DFT results

Compound; Symmetry; Functional; Result
SrEuMg2Bi4; Cmcm; DFT-PBEsol; "Voigt–Reuss–Hill shear modulus 21.87 GPa; Hill Young's modulus EH 54.51 GPa; maximum phonon frequency at Γ (simulation cell) 262.5 cm-1; largest atomic spin magnetic moment 6.835 μB; excess enthalpy over a mechanical mixture of I4/mmm EuMgBi2 and I4/mmm SrMgBi2 5.026 meV per atom; Hill-averaged Poisson ratio 0.246"
Pt8AgAu; P2/m; PET-OMat-S (machine-learned potential); "Voigt–Reuss–Hill shear modulus 45.04 GPa; Hill Young's modulus EH 126.2 GPa; maximum phonon frequency at Γ (simulation cell) 193.7 cm-1; excess enthalpy over a mechanical mixture of R-3m Pt4Ag and R-3m Pt4Au -5.143 meV per atom; Hill-averaged Poisson ratio 0.401; longitudinal sound speed in the polycrystalline material 3.751 km s⁻¹"
Pd4AgAu2; C2/c; EAM (force field); "Voigt–Reuss–Hill shear modulus 39.04 GPa; Hill Young's modulus EH 108.8 GPa; maximum phonon frequency at Γ (simulation cell) 192.5 cm-1; excess enthalpy over a mechanical mixture of Immm Pd4Au3 and Immm Pd4Ag3 -4.391 meV per atom; Hill-averaged Poisson ratio 0.394; longitudinal sound speed in the polycrystalline material 3.979 km s⁻¹"
Be3HgTeS3; R3m; MACE-MPA-0 (machine-learned potential); "Voigt–Reuss–Hill shear modulus 30.59 GPa; Hill Young's modulus EH 78.97 GPa; maximum phonon frequency at Γ (simulation cell) 511.8 cm-1; excess enthalpy over a mechanical mixture of P-43m Be3HgTe4 and P-43m Be3HgS4 78.88 meV per atom; Hill-averaged Poisson ratio 0.290; longitudinal sound speed in the polycrystalline material 4.625 km s⁻¹"
Mg4BC; P3m1; PET-OMat-S (machine-learned potential); "Voigt–Reuss–Hill shear modulus 41.28 GPa; Hill Young's modulus EH 103.4 GPa; maximum phonon frequency at Γ (simulation cell) 839.8 cm-1; Hill-averaged Poisson ratio 0.252; longitudinal sound speed in the polycrystalline material 7.475 km s⁻¹; aggregate shear-wave velocity VS 4.302 km s⁻¹"
Sc2Ni3Zn; P63/mmc; PET-OMat-S (machine-learned potential); "Voigt–Reuss–Hill shear modulus 46.14 GPa; Hill Young's modulus EH 123.2 GPa; stiffness matrix element C11 206.5 GPa; stiffness matrix element C12 68.77 GPa; stiffness matrix element C13 89.28 GPa; stiffness matrix element C33 218.2 GPa"
Ga7P3As2Sb2; Cm; PET-MAD-S 1.6 (machine-learned potential); "Voigt–Reuss–Hill shear modulus 41.56 GPa; Hill Young's modulus EH 102.4 GPa; Hill-averaged Poisson ratio 0.232; theoretical Vickers hardness (Hv, empirical model) 6.276 GPa"
ZrVAg; P4/nmm; PET-OMat-S (machine-learned potential); "Voigt–Reuss–Hill shear modulus 26.11 GPa; Hill Young's modulus EH 72.04 GPa; stiffness matrix element C11 145.7 GPa; stiffness matrix element C12 67.14 GPa; stiffness matrix element C13 87.76 GPa; stiffness matrix element C33 121.9 GPa"
HfSnS4; Imma; PET-MAD-S 1.6+D3(BJ) (machine-learned potential); "Voigt–Reuss–Hill shear modulus 28.81 GPa; Hill Young's modulus EH 71.47 GPa; maximum phonon frequency at Γ (simulation cell) 338.1 cm-1; Hill-averaged Poisson ratio 0.240; longitudinal sound speed in the polycrystalline material 4.048 km s⁻¹; aggregate shear-wave velocity VS 2.366 km s⁻¹"
Co8Al; I4/mmm; PET-OMat-S (machine-learned potential); "Voigt–Reuss–Hill shear modulus 84.29 GPa; Hill Young's modulus EH 216.1 GPa; stiffness matrix element C11 299.4 GPa; stiffness matrix element C12 70.31 GPa; stiffness matrix element C13 128.8 GPa; stiffness matrix element C33 231.1 GPa"
NiAuSnSb; P3m1; MACE-MPA-0 (machine-learned potential); "Voigt–Reuss–Hill shear modulus 31.25 GPa; Hill Young's modulus EH 83.82 GPa; stiffness matrix element C11 127.3 GPa; stiffness matrix element C12 75.28 GPa; stiffness matrix element C13 58.08 GPa; stiffness matrix element C33 153.8 GPa"
InAl5Te3Se3; Cm; PET-OMAD-S+D3(BJ) (machine-learned potential); "Voigt–Reuss–Hill shear modulus 14.72 GPa; Hill Young's modulus EH 37.53 GPa; maximum phonon frequency at Γ (simulation cell) 444.5 cm-1; Hill-averaged Poisson ratio 0.275"